We ran r2SCAN on Fe₅Co₃Pd₂ in C2/m, no. 12 and found that its density of states within about 0.4 eV of the Fermi energy is 0.544 states/eV per atom, its spin polarization near E_F is -54.88 % and its highest spin moment of any atom is 3.103 μB.

When LaRh₂CoB in P2/m, no. 10 is calculated with optB88-vdW, the density of states within about 0.4 eV of the Fermi energy is 0.621 states/eV per atom, the spin polarization near E_F is -46.98 % and the highest spin moment of any atom is 0.665 μB.